* Sc2VAl3 (space group R-3m): r2SCAN Sc 3d partial density of states at the Fermi level per eV per Sc atom 0.79, V 3d partial density of states at the Fermi level per eV per V atom 0.67, Al 3p partial density of states at the Fermi level per eV per Al atom 0.19
* orthorhombic silver antimonide AgSb5 (space group Cmmm): r2SCAN+rVV10 Ag 4d partial density of states at the Fermi level per eV per Ag atom 0.051, Sb 5s partial density of states at the Fermi level per eV per Sb atom 0.049, Sb 5p partial density of states at the Fermi level per eV per Sb atom 0.35
* NiAlSi (space group Pnma): r2SCAN Ni 3d partial density of states at the Fermi level per eV per Ni atom 0.20, Al 3p partial density of states at the Fermi level per eV per Al atom 0.27, Si 3p partial density of states at the Fermi level per eV per Si atom 0.30
* orthorhombic lithium manganese nitride Li3MnN2 (space group Cmcm): r2SCAN Mn 3d partial density of states at the Fermi level per eV per Mn atom 0.83, N 2p partial density of states at the Fermi level per eV per N atom 0.19